DFT results

When an ordered monolayer of the alkyne C20H38 (R-C≡CH → RCC* + ½ H2, R = octadecyl) on adsorbate-free Mo(110) surface (4.77 molecules per nm², 1 per cell) is calculated with r2SCAN+rVV10 on rev-vdW-DF2 geometries (remark: this kind of calculation missed its lab check; such changes were mostly too negative), the ΔΦ is -0.88 eV.

When an ordered monolayer of the carboxylic acid C19H38O2 (R-COOH → RCOO* + H*, R = octadecyl, H* on a surface anion) on bare monoclinic WO3(001) (3.69 molecules per nm², 2 per cell) is calculated with BEEF-vdW on rev-vdW-DF2 geometries (remark: this kind of calculation missed its lab check; such changes were mostly too negative; protons moved, so the layer isn't quite the equation's product), the ΔΦ (vacuum level shift, no band bending) is -1.90 eV.

When an ordered monolayer of the alkene C6H12 (Ge-H* + R-CH=CH2 → Ge-CH2CH2R*, R = butyl) on Ge(100)-(2×1), with one H on each dimer atom (3.13 molecules per nm², 1 per cell) is calculated with rev-vdW-DF2 (remark: this kind of calculation missed its lab check; such changes were mostly too negative), the ΔΦ (vacuum level shift, no band bending) is -0.65 eV.

We ran optB88-vdW on rev-vdW-DF2 geometries on an ordered monolayer of the amine C6H7N (R-NH2 → RNH2*, R = phenyl) on adsorbate-free W(110) surface (3.54 molecules per nm², 1 per cell) (remark: this kind of calculation missed its lab check; such changes were mostly too negative; noisy by about 0.05 eV) and found that its ΔΦ is -2.07 eV.

We ran optB88-vdW on rev-vdW-DF2 geometries on an ordered monolayer of the phosphonic acid C18H39O3P (R-PO(OH)2 → RPO3* + H2, R = octadecyl) on clean TiN(100) surface (4.48 molecules per nm², 2 per cell) (remark: this kind of calculation missed its lab check; such changes were mostly too negative; noisy by about 0.05 eV; includes a rearrangement of the surface) and found that its ΔΦ is 0.65 eV.

When an ordered monolayer of the silanetriol C6H8O3Si (O-H* + R-Si(OH)3 → O-Si(OH)2R* + H2O, R = phenyl) on (101) surface of α-cristobalite SiO<sub>2</sub> with a single-silanol density of 4.9 nm⁻² (4.9 molecules per nm², 2 per cell) is calculated with optB88-vdW on rev-vdW-DF2 geometries (remark: this kind of calculation missed its lab check; such changes were mostly too negative; the silanes aren't cross-linked; includes a rearrangement of the surface), the ΔΦ (vacuum level shift, no band bending) is -0.57 eV.

We ran optB88-vdW on rev-vdW-DF2 geometries on an ordered monolayer of the sulfonic acid C18H38O3S (R-SO3H → RSO3* + H*, R = octadecyl, H* on a surface anion) on bare α-Al2O3(0001) (2.56 molecules per nm², 1 per cell) (remark: this kind of calculation missed its lab check; such changes were mostly too negative) and found that its ΔΦ (vacuum level shift, no band bending) is -0.27 eV.

When an ordered monolayer of the phosphonic acid C6H2F5O3P (R-PO(OH)2 → RPO3H* + H*, R = pentafluorophenyl, H* on a surface anion) on bare Cu2O(111) (2.15 molecules per nm², 2 per cell) is calculated with optB88-vdW on rev-vdW-DF2 geometries (remark: this kind of calculation missed its lab check; such changes were mostly too negative; a non-stoichiometric surface may be more stable; a proton has passed between the heads, so the equation gives their average form; includes a rearrangement of the surface), the ΔΦ (vacuum level shift, no band bending) is 0.50 eV.

We ran rev-vdW-DF2 on an ordered monolayer of the alkyne C10H18 (Si-H* + R-C≡CH → Si-CH=CHR*, R = octyl) on Si(111) with every atop Si site capped by one H atom (3.91 molecules per nm², 2 per cell) (remark: this kind of calculation missed its lab check; such changes were mostly too negative) and found that its ΔΦ (vacuum level shift, no band bending) is -0.97 eV.

We ran rev-vdW-DF2 on an ordered monolayer of the alkyne C20H38 (R-C≡CH → RCC* + ½ H2, R = octadecyl) on adsorbate-free Au(111) surface (5.49 molecules per nm², 2 per cell) (remark: this kind of calculation missed its lab check; such changes were mostly too negative; without the herringbone reconstruction) and found that its ΔΦ is -2.22 eV.

When an ordered monolayer of the thiol C2H6S (R-SH → RS* + ½ H2, R = ethyl) on adsorbate-free Cu(100) surface (5.26 molecules per nm², 2 per cell) is calculated with BEEF-vdW on rev-vdW-DF2 geometries (remark: this kind of calculation missed its lab check; without the metal adatoms that real thiolates bind; such changes were mostly too negative), the ΔΦ is -1.76 eV.

We ran rev-vdW-DF2 on an ordered monolayer of the thiol C12H26S (R-SH → RS* + ½ H2, R = dodecyl) on bare Ir(111) (3.93 molecules per nm², 1 per cell) (remark: this kind of calculation missed its lab check; such changes were mostly too negative) and found that its ΔΦ is -1.98 eV.

When an ordered monolayer of the carboxylic acid C12H24O2 (R-COOH → RCOO* + H*, R = undecyl, H* on a surface anion) on clean monoclinic HfO<sub>2</sub>(-111) (4.58 molecules per nm², 2 per cell) is calculated with r2SCAN+rVV10 on rev-vdW-DF2 geometries (remark: this kind of calculation missed its lab check; such changes were mostly too negative), the ΔΦ (vacuum level shift, no band bending) is -1.41 eV.

When an ordered monolayer of the thiol C8H18S (R-SH → RS* + H*, R = octyl, H* on a surface anion) on bare wurtzite ZnO(10-10) (2.98 molecules per nm², 1 per cell) is calculated with r2SCAN+rVV10 on rev-vdW-DF2 geometries (remark: this kind of calculation missed its lab check; such changes were mostly too negative), the ΔΦ (vacuum level shift, no band bending) is -1.16 eV.

We ran rev-vdW-DF2 on an ordered monolayer of the carboxylic acid C13H26O2 (R-COOH → RCOO* + ½ H2, R = dodecyl) on adsorbate-free Ag(111) surface (3.97 molecules per nm², 2 per cell) (remark: this kind of calculation missed its lab check; such changes were mostly too negative) and found that its ΔΦ is -0.42 eV.

We ran rev-vdW-DF2 on an ordered monolayer of the phosphonic acid C12H11O3P (R-PO(OH)2 → RPO3H* + ½ H2, R = biphenyl-4-yl) on adsorbate-free Ru(0001) surface (3.97 molecules per nm², 2 per cell) (remark: this kind of calculation missed its lab check; such changes were mostly too negative) and found that its ΔΦ is -2.69 eV.

We ran optB88-vdW on rev-vdW-DF2 geometries on an ordered monolayer of the aminosilane C16H37NSi (O-H* + R-SiMe2(NMe2) → O-SiMe2R* + HNMe2, R = dodecyl) on β-Si<sub>3</sub>N<sub>4</sub>(0001) surface with 6.0 OH/nm² and 6.0 NH/nm² (2 molecules per nm², 1 per cell) (remark: this kind of calculation missed its lab check; such changes were mostly too negative) and found that its ΔΦ (vacuum level shift, no band bending) is -1.13 eV.

When an ordered monolayer of the phosphonic acid C4H11O3P (R-PO(OH)2 → RPO3* + H2, R = butyl) on adsorbate-free Co(0001) surface (4.76 molecules per nm², 1 per cell) is calculated with BEEF-vdW on rev-vdW-DF2 geometries (remark: this kind of calculation missed its lab check; such changes were mostly too negative), the ΔΦ is -1.59 eV.

When an ordered monolayer of the thiol C12H23F3S (R-SH → RS* + H*, R = 12,12,12-trifluorododecyl, H* on a surface anion) on bare anatase TiO2(101) (2.58 molecules per nm², 1 per cell) is calculated with r2SCAN+rVV10 on rev-vdW-DF2 geometries (remark: this kind of calculation missed its lab check; such changes were mostly too negative; protons moved, so the layer isn't quite the equation's product), the ΔΦ (vacuum level shift, no band bending) is -0.66 eV.

When an ordered monolayer of the phosphonic acid C4H11O3P (R-PO(OH)2 → RPO3H* + ½ H2, R = butyl) on bare Ta(110) (5.21 molecules per nm², 2 per cell) is calculated with rev-vdW-DF2 (remark: this kind of calculation missed its lab check; such changes were mostly too negative; a proton has passed between the heads, so the equation gives their average form), the ΔΦ is -2.72 eV.

When an ordered monolayer of the thiol C18H38S (R-SH → RS* + H*, R = octadecyl, H* on a surface anion) on bare rutile SnO2(110) (2.33 molecules per nm², 1 per cell) is calculated with r2SCAN+rVV10 on rev-vdW-DF2 geometries (remark: this kind of calculation missed its lab check; sensitive to the slab's thickness; such changes were mostly too negative), the ΔΦ (vacuum level shift, no band bending) is -1.08 eV.